Task: estimate the r2SCAN+rVV10 result for the (0001) surface of Ba4As2Br (R-3m).
Answer: work function 2.9 eV